The (100) surface of Co3Pd in Imm2 (7.7 Å film) was studied in LDA, where its total magnetic moment per atom equals 1.43 μB/atom. Within PBE, the (1 1 0) CoAgCu2 surface in No. 123 (7.6 Å thick film) is found to have a total magnetic moment per atom of 0.41 μB/atom.